Computed values

With LAK on r2SCAN geometries, we obtain for an O atom (bonded to 1 Ga and 3 Zn at 1.88 to 2.07 Å) in InGaZnO4 (amorphous, low density, 5.53 g/cm³) (melt-quench model no. 4, without defects) (remark: such values missed their lab check; a learned potential made the glass) a C_Q (e²qQ/h) of ¹⁷O of -2.47 MHz.